At the HSE06 level, ordered Sc0.8In0.1Ga0.1N [P-1] shows a theoretical energy band gap of 1.64 eV.
At the r²SCAN level, NbNaS2 [P6_3/mmc] (-0.75% biaxial strain in the (0001) plane) shows a theoretical energy band gap of 0.80 eV.
Measurements on HfO2 (monoclinic, P21/c) at ambient pressure find a band gap of 5.7 eV. According to HSEsol, polar orthorhombic HfO2 [Pca2_1] (at 8 GPa) has a theoretical energy band gap of 5.95 eV.
According to LDA, MoTaHfC3 [C2/c] has a theoretical energy band gap of 0.00 eV.